Calculated properties

1. rhombohedral La2PtAl6Si4 (space group R-3m): GGA-PBEsol ΔE_f -0.55 eV atom⁻¹
2. tetragonal La2Pd4AgSi3 (space group P-4m2), Cu at the Pd position (site 2 of 3), 1 out of 16: PET-OMat-S (machine-learned potential) energy of substitution 0.97 eV
3. orthorhombic ZrPtSi2 (space group Cmcm): MACE-MPA-0 (machine-learned potential) ΔE_f -0.82 eV atom⁻¹
4. orthorhombic Cs2As2P (space group Fmmm): PBEsol+D3(BJ) (remark: doubtful: the cell and its end members may not have kept one structure) alloy formation enthalpy from the Fmmm parent compounds Cs2As3 and Cs2P3 23.46 meV atom⁻¹
5. tetragonal AgBF5 (space group P4/n), O at the F position (2-fold site), 10% O-doped: r2SCAN-L DOS near E_F (about ±0.4 eV) 0.269 states/eV per atom
6. monoclinic ordered Cd1.5Zn0.5SnO4 (space group Pm), neutral O-site vacancy (site 3 of 8), 28 atoms per supercell, pure elements as reference: MACE-MPA-0 (machine-learned potential) formation energy E_f 3.73 eV
7. CdZn2O3 (space group I-4m2): PET-OMat-S+D3(BJ) (machine-learned potential) volume 13.5 Å³ per atom
8. orthorhombic ordered Sr0.5Ca0.5PdP (space group Pmm2): vdW-DF2 theoretical E_gap 0.00 eV
9. trigonal Ni9HfTi8 (space group P31m): MACE-MPA-0 (machine-learned potential) Voigt–Reuss–Hill shear modulus 24.29 GPa, Young's modulus (Voigt–Reuss–Hill average) 68.75 GPa, elastic stiffness constant C11 176.3 GPa, elastic stiffness constant C12 121.3 GPa, elastic stiffness constant C13 111.1 GPa, elastic stiffness constant C33 179.0 GPa
10. tetragonal W3B2 (space group P4/mbm), P at the B position, 1 out of 12: r2SCAN+SOC DOS near E_F (about ±0.4 eV) 0.445 states/eV per atom
11. (1 0 0)-oriented orthorhombic Al3PAs2 surface (space group Cmc2_1), 11.9 Å thick film: TASK E_vac − E_CBM 3.34 eV
12. trigonal Sc3InAl2N6 (space group P-3m1), neutral Al on the Sc site (site 2 of 2), 48 atoms per supercell, pure elements as reference: r²SCAN formation energy E_f 2.00 eV